DFT results

- HCl adsorbed at 2.3 nm⁻² on hydroxylated bixbyite In₂O₃(111) bearing 3.4 bridge-bonded OH per nm², 1.78 nm² supercell: r2SCAN+rVV10 (remark: a rebuilt layer, which a real surface needn't reach) E_VBM − E_vac for the upper half of the slab -6.84 eV, conduction band edge of the slab's upper half on the absolute (vacuum) scale -4.91 eV
- CoCp(CO)2 adsorbed on Si(100)-(2×1), with one OH and one H on each dimer, and every OH on the same side of the row, coverage 0.85 per nm², intact: r2SCAN+rVV10 (remark: not checked against measurements) adsorption energy (negative if bound) -0.60 eV
- doubly H-occupied O vacancy in low-density a-InGaZnO₄, ρ = 5.24 g cm⁻³, averaged across sites: DD-PBE0 + transition-state theory with r2SCAN prefactors (remark: a learned potential made the glass; not checked against measurements) log10 of the lowest-barrier hop rate per second, two H on metals → H₂, charge 0, 100 °C -5.9, log10 of the lowest-barrier hop rate per second, two H on metals → H₂, charge 0, 250 °C -0.5, log10 of the lowest-barrier hop rate per second, two H on metals → H₂, charge 0, 400 °C 2.6
- Ga-doped Mo(110) (one substitutional dopant, site 4.4 Å below the surface): BEEF-vdW on rescaled rev-vdW-DF2 geometries (remark: the same calculation in rev-vdW-DF2 missed its lab check on pure metals) formation energy of substitutional Ga at the Mo site relative to GaH₃(g) − 3/2 H₂(g) and Mo(s) -1.43 eV
- monoclinic ZrO2 (P21/c), F on O's site next to a vacancy of O, charge 0, spin 1/2, on the O site with 4 Zr at a mean 2.21 Å and the O site with 3 Zr at a mean 2.09 Å, about C1 symmetry, nucleus: Zr with 6 O at 2.06 to 2.26 Å, 3.34 Å from the atom with the most spin: DFT-HSE06 (remark: not checked against measurements) ⁹¹Zr quadrupole coupling constant CQ -33.6 MHz, electric field gradient asymmetry parameter 0.24
- oxygen vacancy in amorphous In–Ga–O (In:Ga = 1:5), realization no. 7 of the 180-atom cell, electron chemical potential at the CBM, atomic reference ½O₂: DFT-r2SCAN (remark: a learned potential made the glass; not checked against measurements) E_form,min + E_mig (long-range), charge +2 4.00 eV
- an O vacancy with added F near the interface of amorphous HfO2 on amorphous InGaZn4O7, 0.9 Å into the amorphous InGaZn4O7 from interface 2: DFT-HSE06 (remark: one site in one model; shallow levels aren't counted) lowest-formation-energy charge state across the whole amorphous InGaZn₄O₇ band gap 1 e
- the reaction SiH4* + I* → SiH3* + HI* on Cu(111): RPBE//rev-vdW-DF2 (remark: not checked against measurements) energy change of the surface reaction, each species adsorbed on its own 0.96 eV